CoAl [Pm-3m], free-standing 1.87 nm thick (111) film, 23 atomic layers, both faces Al-terminated, 300 K, current along [10-1]; DFT (PBEsol) (remark: not checked against measurements); ballistic conductance per width: 10.9 G₀/nm; ballistic conductance per cross-sectional area: 0.449 ×10¹⁵ S/m²; ratio to the bulk's ballistic conductance per area: 1.03; ratio to the bulk's conductivity (at the same constant relaxation time): 0.800
TiN/Al$_{0.67}$Sc$_{0.33}$N/TiN stack in short circuit ((0001)-oriented wurtzite film, Ti-terminated (111) electrodes), 8 cation planes thick, ordered alloy with zigzag chains of the rarer cation, rock-salt TiN strained to fit the film, abrupt single-domain model, with 2/3 N added for each outermost cation at its top interface, polarized away from the top interface; LDA on r2SCAN+rVV10 geometries (remark: not checked against measurements; the electrode is strained by up to 5.6%; an electrode reconstructed); shift of the top interface's electron barrier from the stoichiometric interface's: 1.06 eV
hydroxylated monoclinic HfO2(-111), with 2.3 terminal OH and 2.3 bridging OH per nm², F atom (bonded to Cl) of intact adsorbed ClF3, coverage 0.76 per nm²; r2SCAN ΔSCF on r2SCAN+rVV10 geometries (remark: not checked against measurements; partly dissociated, with a bond stretched by over 18%; at best metastable, as a reacted form is lower); initial-state part of the F 1s shift (relative to F bonded to Cl in gaseous ClF3, 1.61 Å from its heavy neighbour): -3.17 eV
gaseous ZrF4(SMe2), name: (dimethyl sulfide)tetrafluorozirconium; ωB97X-D3(BJ); Hirshfeld charge on the Zr atom: 0.85 e; Hirshfeld charge on each F atom: -0.28 e; Hirshfeld charge on the dimethyl sulfide ligand: 0.28 e
InGaZnO$_4$ [P2/m, No. 10], defect pair of In-site Hf and a Zn-on-Ga antisite (HfIn–ZnGa), Ga and Zn ordered in rows, charge 0, on the In site with 6 O at 2.17 to 2.23 Å, atom: Hf with 7 O at 2.07 to 2.35 Å, part of the defect; HSE06 ΔSCF on r2SCAN geometries (remark: such values missed their lab check, which had only other elements; the frozen core may make Hf's shifts 10 to 20% too large); core-level Hf 4f binding-energy shift (relative to Hf on Ga's site at charge +1): -0.12 eV
amorphous In-Ga-Zn oxide (In:Ga:Zn = 2:1:2), H atom (neighbours Ga at 1.75 Å (which has 4 O), Ga at 1.87 Å (4 O); nearest O at 2.56 and 2.60 Å) at an O vacancy holding one H (charge 0; as H on metal; the missing O was bonded to 2 In and 1 Ga; nearest metals Ga at 1.6 Å, In at 1.8 Å, In at 3.2 Å, Ga at 3.2 Å and Zn at 3.5 Å); r2SCAN meta-GGA (remark: not checked against measurements; a learned potential made the glass; this form is never the stable one in HSE06); isotropic ¹H hyperfine coupling: 114 MHz; principal ¹H hyperfine value (smallest in size): 111 MHz; principal ¹H hyperfine value (middle in size): 112 MHz; principal ¹H hyperfine value (largest in size): 120 MHz
non-crystalline SiO$_2$ with 4.1 surface OH groups per square nanometer, reaction O-[C4H12NSi]* + Ru(acac)3 → O-Ru(acac)2* + [C4H12NSi]acac (Ru(acac)3 = tris(acetylacetonato)ruthenium) at a full inhibitor layer of bis(dimethylamino)dimethylsilane (bound by SiMe2(NMe2)2 + H* → SiC4H12N* + C2H7N; 2.1 per nm²), 1.45 nm² periodic slab model; optB88-vdW//r2SCAN+rVV10 (remark: not checked against measurements; one patch of a glass that a learned potential made; the slab has a lower form); reaction energy (from the separated reactants to the adsorbed products): 1.70 eV; reaction energy (from the separated reactants to the separated products): 2.12 eV
antipolar orthorhombic (Pbca) ZrO2 with Ca on 3.12% of the cation sites and compensating vacancies on 1.56% of the O sites, clamped to the polar phase's (111) plane at -3% biaxial strain, in its own lowest orientation, one quasi-random Zr31CaO63 cell; HSE06 on r2SCAN+rVV10 geometries (remark: not checked against measurements); calculated band gap (counting any defect levels): 5.28 eV
a-MoO$_3$ with 4.1 OH/nm² (Mo native oxide model), reaction Ru(EtCp)(NC4H4) → C11H12NRu* + H* (by C-H scission; Ru(EtCp)(NC4H4) = (ethylcyclopentadienyl)(pyrrolyl)ruthenium), 1.46 nm² periodic slab model; optB88-vdW//r2SCAN+rVV10 (remark: r2SCAN+rVV10 missed its lab check on barriers; from a constrained structure, not a true saddle; its electronic state is in doubt; one patch of a glass that a learned potential made); activation barrier (from the adsorbed state): 2.57 eV; transition-state energy (relative to the separated reactants): 1.03 eV
bare, unpassivated NiSi(010) (space group No. 62, Pnma setting, b shortest), surface Si atom (bonded to 4 Ni, and to O of the adsorbate; 0.2 Å above the adsorbate-free surface's top heavy atom) beside intact adsorbed Co(CO)3(NO), at a coverage of 0.89/nm²; r2SCAN ΔSCF on r2SCAN+rVV10 geometries (remark: its lab check passed, but had no case like this; the thin slab distorts; the surface is metastable, as it has a lower form; partly dissociated, with a bond stretched by over 18%; a bond of the surface opens); core-level Si 2p3/2 binding energy (from the Fermi level, calibrated to one measured line): 100.00 eV; core-level Si 2p3/2 binding-energy shift (relative to the substrate's own line): 0.43 eV; initial-state part of the Si 2p3/2 shift (relative to the substrate's own line): 0.33 eV; final-state (screening) part of the Si 2p3/2 shift (relative to the substrate's own line): 0.10 eV
pristine α-Al$_2$O$_3$(0001), O atom (bonded to H and C, and to Al of the surface) of intact adsorbed EtOH, at a coverage of 0.73/nm²; r2SCAN on r2SCAN+rVV10 geometries; Bader charge of O (ground state): -1.27 e; Bader charge of O (with the core hole, counting its charge): -0.82 e; adsorbate's gain of Bader electrons with the core hole (which overstates the charge transfer): 0.13
β-Si$_3$N$_4$, Si-site Nb (NbSi), total spin moment of 1 μB in the 0 charge state and 2 μB in the -1 charge state; HISS (remark: such values missed their lab check); vertical emission energy if radiative (electron capture at charge 0): 1.41 eV; vertical photoionization energy (electron release from charge -1): 3.16 eV; vertical emission energy if radiative (hole capture at charge -1): 3.47 eV; vertical photoionization energy (hole release from charge 0): 5.22 eV
amorphous In-Ga-Zn oxide (In:Ga:Zn = 1:2:1), In atom (bonded to 6 O; 3.77 Å from the defect) at interstitial H (charge -1; as H on metal; nearest metals Zn at 1.6 Å, Ga at 1.8 Å, In at 3.1 Å, Ga at 3.2 Å and Ga at 3.2 Å); r2SCAN meta-GGA (remark: not checked against measurements; a learned potential made the glass; usually not the lowest form at this charge; without the cell's charged background, about 0.2 eV higher per unit of positive charge; with the core hole its sign may differ); initial-state In 1s binding-energy shift (relative to its element's mean in the defect-free film): -0.53 eV; initial-state In 1s binding-energy shift (relative to the same atom without the defect): 0.21 eV
Cp overlayer on the mixed Al/Ir-terminated (110) face of IrAl, periodic surface cell of 1.79 square nanometres; r2SCAN+rVV10//rev-vdW-DF2 (remark: not checked against measurements; lies above a mixture of thinner and denser layers in rev-vdW-DF2); mean formation energy per adsorbate (3.4 per nm², against CH4(g) and H2(g)): 5.56 eV
gaseous AlCl(OH)2⁺, doublet, cation of: chlorodihydroxoaluminium; ωB97X-D3(BJ); zero-point energy: 0.747 eV; lowest harmonic wavenumber: 157 cm-1; highest harmonic wavenumber: 3989 cm-1
PtAl [P2$_1$3, No. 198], suspended (111)-oriented film, 0.84 nm in thickness,, asymmetric slab of 12 atomic layers, Pt-terminated top surface cut 0.87 Å above the next Al layer, T = 300 K, transport along [10-1], projected onto atomic spheres; r2SCAN meta-GGA; share of the ballistic conductance (layer 1 from the top, Pt): 7.1 %; share of the ballistic conductance (layer 2 from the top, Al): 4.7 %; share of the ballistic conductance (layer 3 from the top, Pt): 23.1 %; share of the ballistic conductance (layer 4 from the top, Al): 0.7 %; share of the ballistic conductance (layer 5 from the top, Pt): 7.8 %; share of the ballistic conductance (layer 6 from the top, Al): 2.9 %
non-crystalline Ta$_2$O$_5$ with 4.7 surface OH groups per square nanometer, HfCl4 adsorbed on a full inhibitor layer of butylphosphonic acid (bound by BuPO3H2 + OH* → PC4H10O3* + H2O; 4.7 per nm²), 1.27 nm² periodic slab model; optB88-vdW//r2SCAN+rVV10 (remark: not checked against measurements; one patch of a glass that a learned potential made; the slab has a lower form); molecular adsorption energy (negative if bound): -0.66 eV
O vacancy decorated with 2 F atoms near the amorphous Al$_2$O$_3$/amorphous InGaZn$_4$O$_7$ interface, z = 0.2 Å into amorphous Al$_2$O$_3$, with z = 0 at interface 1; HSE06 hybrid DFT (remark: one site in one model; shallow levels aren't counted); stable charge with the Fermi level at the VBM of amorphous InGaZn4O7: 2 e; stable charge with the Fermi level at the CBM of amorphous InGaZn4O7: 0.00 e
the gas-phase dissociative electron attachment e⁻ + MoI5 → MoI4 + I⁻; PBE0-D3(BJ)//ωB97X-D3(BJ) (remark: not checked against measurements); thermochemical threshold energy at 0 K: -2.23 eV
amorphous 5:1:6 indium-gallium-zinc oxide, Zn atom (bonded to 4 O; 3.96 Å from the defect) at an O vacancy (charge 0; the missing O was bonded to 1 In, 1 Ga and 1 Zn; nearest metals Ga at 1.5 Å, Zn at 1.7 Å, In at 2.4 Å, Zn at 3.2 Å and In at 3.7 Å); HSE06 on r2SCAN geometries (remark: such values missed their lab check; a learned potential made the glass); quadrupole coupling C_Q of ⁶⁷Zn: -19.7 MHz
amorphous 3:1:2 indium-gallium-zinc oxide, 24 Zn atoms, defect-free, melt-quenched sample 3; r2SCAN with semicore states (remark: such values missed their lab check; a learned potential made the glass); mean size of the quadrupole coupling C_Q of ⁶⁷Zn (over all): 24.9 MHz; mean size of the quadrupole coupling C_Q of ⁶⁷Zn (over the 18 bonded to 4 O): 25.1 MHz; mean size of the quadrupole coupling C_Q of ⁶⁷Zn (over the 5 bonded to 5 O): 19.7 MHz
the reaction CCN* → C2* + N* on Co/Si-terminated CoSi(100); harmonic transition-state theory on rev-vdW-DF2 (remark: this method missed its lab check on barriers); log10 of the forward rate constant in s⁻¹ (200 °C): -1.5; log10 of the forward rate constant in s⁻¹ (300 °C): 0.9; log10 of the forward rate constant in s⁻¹ (400 °C): 2.6; log10 of the backward rate constant in s⁻¹ (300 °C, per site at unit coverages): 5.3
cubic ZnSe, Zn-site Mg (MgZn), chemical potentials referenced to the elemental phases; rev-vdW-DF2 with HSE06 band edges (remark: not checked against measurements); formation energy with Fermi level in mid gap: -1.03 eV; most stable charge with Fermi level in mid gap: 0.00 e
O at the Rh(111)/β-Si$_3$N$_4$(0001) coincidence interface, substituting for Rh on the interface plane, one solute atom per 1.56 nm², matched at 25:3 surface cells, rotated by 30°, Si3N4 strained by 2% and 2%; r2SCAN meta-GGA (remark: not checked against measurements; an idealized interface, with no sites tried inside the Si3N4; the solute relaxes over 1 Å off that site); segregation energy from an interstitial site in bulk Rh (negative if bound): -2.29 eV
clean Si(100)-p(2×2) with buckled dimers, surface Si atom (bonded to 3 Si, and to C of the adsorbate; 0.4 Å below the adsorbate-free surface's top heavy atom; one of 2 alike) beside intact adsorbed MgCp2, at a coverage of 0.85/nm²; PBEsol ΔSCF on r2SCAN+rVV10 geometries (remark: its lab check passed, but had no case like this; partly dissociated, with a bond stretched by over 18%); core-level Si 2p3/2 binding energy (from the vacuum level of the adsorbate-free surface, calibrated to one measured line): 104.69 eV; core-level Si 2p3/2 binding-energy shift (relative to the substrate's own line): 0.35 eV
an extra Ni atom in amorphous Al2O3, charge +3, mean over cells' lowest sites; r2SCAN meta-GGA (remark: a learned potential made the glass; charge or spin leaves the guest in some cells; an electronic state is unsure); Bader charge of Ni: 1.38 e; net spin moment: 1 μB
reaction MoH2Cp2* + O* → MoH2(Cp)* + cyclo[CH(O)CHCHCHCH]* on Mo(321); optB88-vdW//rev-vdW-DF2 (remark: the same calculation in rev-vdW-DF2 missed its lab check; only an estimate, as no saddle converged); activation barrier from the separately adsorbed reactants: 2.42 eV
gaseous AgF2, name: silver difluoride; ωB97X-D3(BJ); zero-point energy: 0.094 eV
aqueous-phase ligand exchange [Co(NO$_3$)(H$_2$O)$_5$]⁺ + NO$_3$⁻ → [Co(NO$_3$)$_2$(H$_2$O)$_3$] + 2 H$_2$O, ligand, in any protonation state: nitrate; ωB97M-V/SMD//B3LYP-D4 with no outer waters (remark: this method missed its lab check; the method's mean absolute error on like measurements is 8.1 log units); log10 of the binding constant at 25 °C: 1.0; standard Gibbs energy of reaction at 25 °C: -5.9 kJ/mol
germanium dangling bond with two Ge neighbors and one O neighbor, near the interface between Ge(001) and GeO$_2$, 0.9 Å into the Ge from interface 1, total charge +1, reaction: Ge-H + H on an anion → bare Ge + H2; HSE06 hybrid DFT (remark: one path at one site in one model; the reactants have a lower arrangement; not checked against measurements); forward barrier: 0.89 eV; reaction energy (final less initial state): 0.77 eV
Mg and Ta co-doped wurtzite GaN (4.17% and 2.08% of cation sites, respectively), σ = 0, single SQS configuration, Ga$_{45}$Mg$_2$TaN$_{48}$; HSE06 hybrid DFT (remark: not checked against measurements); static permittivity perpendicular to c (at fixed strain): 9.45; static permittivity along c (at fixed strain): 10.64
Cu [Fm-3m], Zn-O pair (Zn on Cu's site and interstitial O), 108-site supercell, 1.98 Å apart, sharing no host neighbours, O beside 5 Cu; PBEsol on rescaled r2SCAN geometries (remark: not checked against measurements); binding energy (positive if they attract): 0.061 eV